Relaxed structures from a DFT study of Au on Ge's site at the perfect screw dislocation in Ge (Fd-3m)

They can include metastable forms and reference structures, such as a clean host or a free molecule. Learned potentials proposed many of the starting structures, and made any amorphous part.

The defect in the dipole's cell (AuGe575, net moment 1 μB), relaxed in r2SCAN:
576
Lattice="21.2816 -19.7002 2.0054 20.7081 19.7002 -2.014 0 0 16.0607" pbc="T T T"
Ge 30.174 10.249 -0.994
Ge 27.839 9.481 -0.763
Ge 13.868 6.906 -0.665
Ge 13.872 9.365 -0.731
Ge 25.522 6.196 -0.556
Ge 16.191 10.204 -0.585
Ge 23.176 10.286 -0.561
Ge 25.488 13.591 -0.599
Ge 18.556 6.138 -0.49
Ge 20.87 6.982 -0.476
Ge 20.858 9.443 -0.519
Ge 16.187 12.665 -0.547
Ge 23.167 12.748 -0.507
Ge 18.501 13.508 -0.467
Ge 18.589 3.679 -0.346
Ge 18.474 15.967 -0.323
Ge 20.78 16.824 -0.304
Ge 14.19 -0.474 0.044
Ge 16.448 0.378 -0.039
Ge 40.792 0.398 0.024
Ge 20.714 19.28 -0.042
Ge 5.837 0.472 0.089
Ge 30.071 0.525 0.316
Ge 14.117 -2.939 0.37
Ge 5.715 2.921 0.373
Ge 36.065 3.615 0.416
Ge 27.992 -2.808 0.461
Ge 33.751 2.744 0.548
Ge 8.047 3.673 0.625
Ge 11.828 -6.296 0.749
Ge 11.838 -3.876 0.667
Ge 8.046 6.153 0.724
Ge 30.441 -7 0.846
Ge 31.353 6.962 0.893
Ge 10.36 9.425 0.993
Ge 31.36 9.426 0.961
Ge 9.474 -6.988 1.091
Ge 10.36 6.957 1.082
Ge 32.784 -6.282 1.168
Ge 29 6.268 1.226
Ge 12.697 10.196 1.234
Ge 32.653 -3.863 1.345
Ge 28.992 3.845 1.308
Ge 26.678 10.29 1.296
Ge 7.063 -2.775 1.444
Ge 12.753 2.801 1.398
Ge 15.052 6.109 1.391
Ge 17.364 9.402 1.441
Ge 24.351 9.472 1.429
Ge 26.675 12.759 1.356
Ge 15.015 13.484 1.449
Ge 15.072 3.646 1.545
Ge 22.044 6.168 1.539
Ge 17.373 6.942 1.49
Ge 24.359 7.012 1.463
Ge 19.68 10.244 1.487
Ge 19.669 12.703 1.535
Ge 21.982 13.547 1.525
Ge 4.748 -3.641 1.571
Ge 34.986 -2.976 1.643
Ge 26.708 2.919 1.59
Ge 10.753 -0.567 1.673
Ge 19.764 2.856 1.698
Ge 22.07 3.707 1.677
Ge 21.947 16.005 1.673
Ge 34.917 -0.523 1.946
Ge 26.636 0.458 1.91
Ge 17.542 -0.454 2.03
Ge 24.38 -0.398 1.983
Ge 37.253 0.349 2.022
Ge 2.289 0.442 1.995
Ge 12.971 0.371 1.959
Ge 19.843 0.402 1.977
Ge 6.972 -0.34 2.119
Ge 20.032 -16.845 2.287
Ge 22.34 -15.986 2.302
Ge 22.242 -3.699 2.288
Ge 17.597 -2.912 2.27
Ge 24.55 -2.845 2.325
Ge 22.32 -13.526 2.434
Ge 19.957 -7.003 2.43
Ge 22.272 -6.157 2.434
Ge 15.289 -3.756 2.379
Ge 37.238 2.805 2.375
Ge 4.547 3.748 2.386
Ge 17.654 -12.77 2.481
Ge 24.637 -12.682 2.505
Ge 17.648 -10.307 2.528
Ge 24.639 -10.218 2.533
Ge 19.966 -9.463 2.479
Ge 15.302 -6.215 2.521
Ge 29.344 -3.543 2.471
Ge 15.334 -13.615 2.579
Ge 26.968 -6.901 2.585
Ge 10.625 -2.893 2.614
Ge 12.986 -9.501 2.741
Ge 26.957 -9.364 2.665
Ge 12.989 -7.049 2.743
Ge 32.547 3.628 2.687
Ge 29.292 -6.034 2.752
Ge 9.201 3.009 2.758
Ge 32.548 6.1 2.821
Ge 9.102 0.599 3.046
Ge 30.132 0.565 2.984
Ge 30.177 10.262 3.026
Ge 33.981 -7.05 3.224
Ge 8.3 -6.131 3.169
Ge 30.199 2.988 3.232
Ge 11.55 6.118 3.16
Ge 8.315 -3.655 3.287
Ge 11.553 3.646 3.308
Ge 27.849 7.014 3.297
Ge 13.867 9.4 3.29
Ge 27.846 9.476 3.281
Au 31.613 -2.892 3.366
Ge 13.874 6.934 3.358
Ge 16.191 10.216 3.432
Ge 25.483 13.579 3.403
Ge 18.548 6.13 3.522
Ge 25.526 6.2 3.467
Ge 20.864 6.976 3.535
Ge 20.855 9.436 3.493
Ge 23.173 10.278 3.452
Ge 16.184 12.676 3.469
Ge 23.165 12.739 3.504
Ge 36.274 -3.755 3.606
Ge 3.542 -2.835 3.639
Ge 16.265 2.818 3.611
Ge 25.546 3.742 3.594
Ge 18.498 13.517 3.552
Ge 38.584 -2.911 3.702
Ge 23.241 2.891 3.706
Ge 18.577 3.67 3.665
Ge 18.465 15.977 3.696
Ge 20.772 16.828 3.717
Ge 27.975 -0.341 3.853
Ge 38.526 -0.452 3.959
Ge 3.377 -0.391 3.992
Ge 21.012 -0.422 4.013
Ge 16.309 0.37 3.982
Ge 23.296 0.436 3.983
Ge 40.83 0.403 4.003
Ge 20.691 19.282 4.001
Ge 13.989 -0.489 4.093
Ge 33.868 0.32 4.085
Ge 5.636 0.462 4.069
Ge 23.523 -16.803 4.28
Ge 18.847 -16.039 4.329
Ge 18.77 -3.733 4.293
Ge 21.077 -2.878 4.265
Ge 18.793 -6.191 4.432
Ge 25.792 -3.637 4.381
Ge 14.113 -2.939 4.383
Ge 28.141 -2.786 4.44
Ge 5.714 2.927 4.389
Ge 36.051 3.63 4.447
Ge 18.828 -13.575 4.467
Ge 25.815 -13.492 4.514
Ge 21.146 -12.725 4.451
Ge 21.143 -10.262 4.488
Ge 23.463 -9.416 4.525
Ge 16.478 -7.031 4.515
Ge 23.461 -6.953 4.465
Ge 31.662 -0.647 4.522
Ge 14.165 -12.792 4.634
Ge 16.48 -9.492 4.552
Ge 25.783 -6.102 4.553
Ge 11.78 -3.689 4.643
Ge 33.731 2.771 4.608
Ge 28.136 -12.666 4.684
Ge 14.165 -10.335 4.698
Ge 28.143 -10.203 4.69
Ge 7.993 3.868 4.678
Ge 30.476 -6.911 4.832
Ge 11.782 -6.169 4.75
Ge 8.005 6.291 4.751
Ge 30.47 -9.391 4.933
Ge 31.36 6.945 4.896
Ge 31.358 9.413 4.97
Ge 10.365 9.457 4.997
Ge 9.467 -6.97 5.116
Ge 10.357 6.989 5.081
Ge 32.823 -6.167 5.173
Ge 32.967 -3.71 5.295
Ge 29.045 6.144 5.256
Ge 12.69 10.249 5.253
Ge 26.66 10.313 5.307
Ge 7.073 -2.815 5.424
Ge 12.764 2.761 5.444
Ge 29.051 3.664 5.365
Ge 15.052 6.091 5.402
Ge 24.345 9.472 5.445
Ge 26.657 12.77 5.374
Ge 17.371 6.936 5.506
Ge 24.35 7.011 5.478
Ge 17.364 9.399 5.454
Ge 19.683 10.242 5.501
Ge 19.674 12.704 5.547
Ge 15.019 13.494 5.473
Ge 21.99 13.551 5.538
Ge 4.754 -3.66 5.571
Ge 26.717 2.917 5.606
Ge 15.081 3.622 5.563
Ge 22.036 6.171 5.552
Ge 35.223 -2.908 5.675
Ge 9.07 0.555 5.687
Ge 19.756 2.857 5.707
Ge 22.062 3.712 5.686
Ge 21.958 16.011 5.684
Ge 26.847 0.468 5.888
Ge 17.538 -0.459 5.992
Ge 6.855 -0.385 5.982
Ge 24.526 -0.39 5.995
Ge 35.198 -0.447 5.965
Ge 19.821 0.401 5.961
Ge 37.451 0.398 6.033
Ge 12.852 0.325 6.123
Ge 2.285 0.438 6.063
Ge 20.045 -16.842 6.293
Ge 22.352 -15.992 6.31
Ge 22.269 -3.689 6.3
Ge 17.59 -2.914 6.274
Ge 24.59 -2.838 6.338
Ge 22.33 -13.531 6.445
Ge 19.966 -6.995 6.448
Ge 15.284 -3.762 6.395
Ge 37.286 2.837 6.378
Ge 4.541 3.743 6.399
Ge 17.654 -12.762 6.5
Ge 24.646 -12.686 6.519
Ge 17.651 -10.299 6.545
Ge 24.641 -10.226 6.547
Ge 19.971 -9.455 6.496
Ge 15.302 -6.22 6.526
Ge 22.284 -6.148 6.45
Ge 15.334 -13.605 6.606
Ge 26.965 -6.936 6.602
Ge 29.316 -3.636 6.618
Ge 9.201 2.881 6.623
Ge 12.98 -9.5 6.724
Ge 26.967 -9.404 6.676
Ge 12.98 -7.039 6.706
Ge 32.507 3.631 6.736
Ge 29.29 -6.108 6.788
Ge 10.624 -3.021 6.776
Ge 32.525 6.107 6.846
Ge 30.174 10.249 7.034
Ge 10.723 -0.61 7.059
Ge 31.737 -0.574 7.089
Ge 8.278 -6.127 7.194
Ge 31.67 -3 7.227
Ge 11.528 6.12 7.16
Ge 33.966 -6.978 7.256
Ge 8.273 -3.657 7.335
Ge 11.511 3.643 7.286
Ge 27.837 7.027 7.261
Ge 13.868 9.379 7.282
Ge 27.839 9.479 7.264
Ge 30.198 2.873 7.407
Ge 13.865 6.915 7.354
Ge 16.189 10.208 7.445
Ge 25.487 13.59 7.431
Ge 18.556 6.138 7.539
Ge 25.524 6.192 7.473
Ge 20.858 9.443 7.511
Ge 23.176 10.287 7.469
Ge 16.187 12.668 7.484
Ge 23.166 12.749 7.524
Ge 3.564 -2.84 7.645
Ge 16.284 2.822 7.634
Ge 25.54 3.734 7.61
Ge 20.87 6.982 7.553
Ge 18.503 13.511 7.565
Ge 36.333 -3.754 7.668
Ge 23.232 2.89 7.71
Ge 18.588 3.679 7.683
Ge 18.497 15.969 7.725
Ge 20.795 16.825 7.738
Ge 38.619 -2.901 7.755
Ge 33.882 0.337 7.943
Ge 23.285 0.432 7.946
Ge 3.517 -0.391 8.014
Ge 20.984 -0.423 7.998
Ge 27.861 -0.385 8.029
Ge 38.535 -0.448 8.027
Ge 16.448 0.376 7.988
Ge 40.815 0.41 8.049
Ge 20.718 19.28 7.99
Ge 14.189 -0.476 8.072
Ge 5.836 0.472 8.118
Ge 23.515 -16.804 8.305
Ge 18.879 -16.011 8.338
Ge 18.764 -3.727 8.3
Ge 21.073 -2.878 8.269
Ge 18.785 -6.187 8.444
Ge 25.77 -3.659 8.411
Ge 14.114 -2.94 8.397
Ge 30.061 0.566 8.402
Ge 5.714 2.921 8.402
Ge 36.079 3.634 8.448
Ge 18.847 -13.557 8.478
Ge 25.812 -13.498 8.539
Ge 21.159 -12.715 8.461
Ge 21.15 -10.258 8.501
Ge 23.467 -9.416 8.538
Ge 16.469 -7.031 8.53
Ge 23.46 -6.957 8.482
Ge 28.095 -2.817 8.536
Ge 16.475 -9.491 8.568
Ge 25.781 -6.12 8.569
Ge 33.767 2.77 8.587
Ge 14.149 -12.779 8.654
Ge 14.148 -10.309 8.711
Ge 28.13 -10.205 8.739
Ge 11.835 -3.876 8.695
Ge 8.047 3.672 8.654
Ge 28.125 -12.659 8.751
Ge 11.826 -6.297 8.778
Ge 8.046 6.152 8.752
Ge 30.468 -6.958 8.871
Ge 31.351 6.968 8.922
Ge 30.466 -9.427 8.961
Ge 10.36 9.422 9.021
Ge 31.359 9.43 8.991
Ge 9.473 -6.989 9.119
Ge 10.36 6.954 9.108
Ge 32.785 -6.16 9.242
Ge 28.986 3.863 9.346
Ge 28.996 6.282 9.259
Ge 12.698 10.188 9.253
Ge 26.678 10.289 9.324
Ge 32.787 -3.684 9.369
Ge 12.751 2.8 9.424
Ge 15.051 6.104 9.409
Ge 26.675 12.758 9.385
Ge 7.06 -2.776 9.475
Ge 17.37 6.941 9.518
Ge 24.359 7.012 9.49
Ge 17.362 9.401 9.47
Ge 24.351 9.472 9.458
Ge 19.679 10.243 9.518
Ge 15.012 13.481 9.481
Ge 4.744 -3.642 9.602
Ge 26.709 2.919 9.623
Ge 15.071 3.642 9.567
Ge 22.043 6.167 9.568
Ge 19.667 12.703 9.567
Ge 21.981 13.547 9.558
Ge 35.116 -2.934 9.652
Ge 10.752 -0.568 9.702
Ge 19.762 2.856 9.725
Ge 22.069 3.706 9.704
Ge 21.949 16.004 9.716
Ge 26.631 0.454 9.939
Ge 35.004 -0.485 9.962
Ge 24.374 -0.398 10.016
Ge 2.292 0.44 10.027
Ge 12.969 0.37 9.986
Ge 19.842 0.401 10.002
Ge 37.316 0.377 10.047
Ge 17.541 -0.455 10.057
Ge 6.969 -0.342 10.149
Ge 20.043 -16.835 10.315
Ge 22.348 -15.982 10.331
Ge 22.242 -3.699 10.313
Ge 17.595 -2.913 10.294
Ge 24.549 -2.844 10.348
Ge 15.287 -3.756 10.405
Ge 37.261 2.827 10.403
Ge 4.544 3.74 10.417
Ge 22.324 -13.523 10.463
Ge 17.661 -12.762 10.511
Ge 24.638 -12.683 10.535
Ge 19.969 -9.46 10.508
Ge 19.958 -7 10.459
Ge 15.302 -6.214 10.549
Ge 22.273 -6.156 10.463
Ge 15.341 -13.601 10.61
Ge 17.651 -10.301 10.558
Ge 24.637 -10.222 10.564
Ge 26.959 -6.918 10.628
Ge 10.625 -2.894 10.643
Ge 26.954 -9.377 10.7
Ge 29.315 -3.647 10.684
Ge 32.548 3.643 10.717
Ge 12.986 -9.499 10.77
Ge 12.989 -7.048 10.772
Ge 29.297 -6.121 10.817
Ge 9.198 3.005 10.788
Ge 32.545 6.111 10.85
Ge 30.081 0.607 11.014
Ge 9.1 0.596 11.076
Ge 30.176 10.264 11.057
Ge 33.984 -7.059 11.245
Ge 8.3 -6.131 11.199
Ge 11.548 6.111 11.188
Ge 8.315 -3.656 11.317
Ge 30.194 3.016 11.274
Ge 11.551 3.641 11.336
Ge 27.845 7.021 11.33
Ge 13.871 9.375 11.306
Ge 27.845 9.481 11.313
Ge 31.619 -2.89 11.388
Ge 13.876 6.915 11.378
Ge 25.484 13.577 11.434
Ge 25.523 6.202 11.496
Ge 20.855 9.434 11.522
Ge 16.188 10.21 11.463
Ge 23.173 10.277 11.482
Ge 16.18 12.671 11.501
Ge 23.165 12.737 11.535
Ge 16.262 2.819 11.638
Ge 25.539 3.745 11.622
Ge 18.547 6.129 11.551
Ge 20.863 6.974 11.563
Ge 18.493 13.514 11.584
Ge 36.282 -3.761 11.652
Ge 38.588 -2.913 11.747
Ge 3.544 -2.838 11.677
Ge 23.236 2.893 11.735
Ge 18.576 3.668 11.693
Ge 18.449 15.974 11.744
Ge 20.761 16.825 11.759
Ge 27.95 -0.34 11.901
Ge 38.54 -0.455 11.997
Ge 3.374 -0.394 12.026
Ge 21.002 -0.422 12.041
Ge 16.308 0.37 12.01
Ge 23.284 0.439 12.012
Ge 40.838 0.401 12.039
Ge 20.685 19.278 12.041
Ge 13.989 -0.489 12.122
Ge 33.959 0.366 12.084
Ge 5.633 0.457 12.103
Ge 23.522 -16.807 12.311
Ge 18.759 -3.733 12.317
Ge 21.062 -2.878 12.284
Ge 18.865 -16.026 12.359
Ge 25.737 -3.643 12.423
Ge 14.114 -2.939 12.412
Ge 31.741 -0.578 12.364
Ge 5.71 2.92 12.421
Ge 18.836 -13.566 12.497
Ge 25.808 -13.503 12.545
Ge 21.151 -12.721 12.481
Ge 21.142 -10.26 12.518
Ge 16.476 -7.031 12.544
Ge 23.453 -6.956 12.497
Ge 18.79 -6.191 12.46
Ge 28.053 -2.782 12.527
Ge 36.067 3.642 12.475
Ge 16.481 -9.49 12.582
Ge 23.461 -9.418 12.555
Ge 25.771 -6.11 12.588
Ge 33.748 2.797 12.628
Ge 14.166 -12.787 12.666
Ge 28.128 -12.688 12.715
Ge 14.165 -10.332 12.728
Ge 28.128 -10.231 12.724
Ge 11.78 -3.689 12.673
Ge 7.989 3.857 12.71
Ge 11.783 -6.169 12.78
Ge 7.998 6.276 12.784
Ge 30.461 -6.988 12.896
Ge 31.357 6.95 12.928
Ge 30.456 -9.449 12.976
Ge 10.36 9.422 13.038
Ge 31.357 9.417 13.001
Ge 9.468 -6.968 13.146
Ge 10.353 6.963 13.117
Ge 32.818 -6.307 13.232
Ge 32.819 -3.889 13.33
Ge 29.04 6.154 13.29
Ge 12.699 10.173 13.285
Ge 26.66 10.315 13.34
Ge 29.044 3.676 13.402
Ge 15.051 6.09 13.435
Ge 26.658 12.771 13.405
Ge 7.077 -2.817 13.456
Ge 12.763 2.76 13.475
Ge 17.371 6.933 13.536
Ge 24.348 7.012 13.509
Ge 17.364 9.396 13.484
Ge 24.344 9.472 13.476
Ge 19.683 10.24 13.531
Ge 15.005 13.476 13.505
Ge 4.759 -3.662 13.604
Ge 26.708 2.927 13.635
Ge 15.081 3.621 13.594
Ge 22.034 6.171 13.582
Ge 19.674 12.702 13.577
Ge 21.99 13.549 13.568
Ge 35.094 -2.949 13.657
Ge 9.071 0.551 13.719
Ge 19.753 2.858 13.738
Ge 22.059 3.713 13.717
Ge 21.96 16.01 13.716
Ge 26.819 0.482 13.923
Ge 17.535 -0.457 14.023
Ge 35.174 -0.486 13.996
Ge 6.856 -0.388 14.014
Ge 24.503 -0.386 14.025
Ge 19.817 0.402 13.992
Ge 2.28 0.433 14.099
Ge 37.432 0.369 14.063
Ge 12.853 0.325 14.153
Ge 20.046 -16.845 14.326
Ge 22.352 -15.996 14.343
Ge 22.228 -3.691 14.325
Ge 17.588 -2.912 14.304
Ge 15.284 -3.761 14.426
Ge 24.53 -2.836 14.361
Ge 37.274 2.815 14.409
Ge 4.536 3.735 14.431
Ge 22.327 -13.536 14.476
Ge 17.658 -12.758 14.53
Ge 24.641 -12.694 14.55
Ge 19.969 -9.456 14.527
Ge 19.958 -6.997 14.478
Ge 22.273 -6.151 14.48
Ge 15.34 -13.597 14.637
Ge 17.651 -10.298 14.576
Ge 24.631 -10.236 14.578
Ge 26.946 -6.956 14.633
Ge 15.302 -6.219 14.557
Ge 26.955 -9.421 14.708
Ge 12.98 -7.037 14.737
Ge 29.25 -3.662 14.653
Ge 9.201 2.876 14.657
Ge 12.98 -9.498 14.755
Ge 29.267 -6.137 14.826
Ge 10.628 -3.022 14.808
Ge 32.506 3.629 14.761
Ge 32.524 6.106 14.874
Ge 31.717 -0.657 15.011
Ge 10.725 -0.612 15.09
Ge 8.28 -6.128 15.226
Ge 11.529 6.112 15.198
Ge 33.989 -7.084 15.278
Ge 31.604 -3.078 15.264
Ge 11.512 3.638 15.322
Ge 27.836 7.03 15.296
Ge 8.278 -3.657 15.367
Ge 30.199 2.855 15.425
Ge 25.536 3.739 15.643
Ge 36.221 -3.768 15.683
Ge 3.565 -2.84 15.675
Ge 16.283 2.825 15.669
Ge 23.229 2.893 15.742
Ge 38.542 -2.917 15.783
Ge 3.518 -0.392 16.046
Ge 20.979 -0.422 16.032
Ge 27.84 -0.376 16.043
Ge 33.834 0.3 15.951
Ge 23.278 0.435 15.982
Ge 38.503 -0.464 16.069
Ge 23.51 -16.809 16.339
Ge 18.758 -3.727 16.335
Ge 21.064 -2.877 16.305
Ge 18.869 -16.025 16.369
Ge 25.7 -3.669 16.413
Ge 18.84 -13.568 16.509
Ge 21.153 -12.724 16.492
Ge 21.143 -10.265 16.532
Ge 23.446 -6.965 16.511
Ge 18.783 -6.188 16.476
Ge 25.805 -13.508 16.571
Ge 16.474 -9.492 16.6
Ge 23.459 -9.423 16.569
Ge 16.467 -7.032 16.562
Ge 25.763 -6.126 16.594
Ge 14.148 -12.78 16.685
Ge 14.147 -10.31 16.742
Ge 28.116 -12.675 16.783
Ge 28.116 -10.226 16.769
Ge 30.448 -9.458 16.993
